First-principles data

| formula | symmetry | functional | result |
|---|---|---|---|
| Pb$_{2}$(SO$_{3}$)(SO$_{4}$) | Pm | r2SCAN | crystal density 6.07 g/cm^3; energy relative to competing phases 72 meV per atom; E$_{coh}$ 4.33 eV/atom |
| RuRhAs$_{2}$ | Pmn2$_{1}$ | r2SCAN | crystal density 9.53 g/cm^3; energy relative to competing phases -1 meV per atom; E$_{coh}$ 4.82 eV/atom; D(E$_{F}$) 0.23 per eV per atom |
| GaTeI | Pnnm | r2SCAN+rVV10 | formation energy -0.48 eV/atom |
| boron-doped silicon (2×10¹⁴ cm⁻³) at a strain of +0.45% | - | VASP (r2SCAN) | impurity binding energy 34.1 meV; square root of the mean-square radius 3.07 nm; carrier freezeout temperature (T$_{fo}$) 55.6 K |
| fourfold-coordinated vacancy in polar HfO$_{2}$ at Δμ(O) = −2 eV | - | Our DFT code (r2SCAN, Freysoldt) | first-electron lattice relaxation energy E$_{rel}$ 1.16 eV; E$_{opt}$ of the first trapped electron 3.47 eV; E$_{B}$ 0.000 eV |
| ZrV2Ru5Ge2 | R-3m | r2SCAN | crystal density 9.92 g/cm^3; energy relative to competing phases 31 meV per atom; E$_{coh}$ 5.90 eV/atom; D(E$_{F}$) 0.46 per eV per atom |
| Si: the Si(001) surface with 2 Sn and 1 H added, structure b57126 | - | Our DFT code (PBEsol) | E − E$_{initial}$ -0.67 eV |
| YIn(PO$_{4}$)$_{2}$ | I$\bar{4}$m2 | r2SCAN | calculated energy band gap 4.14 eV |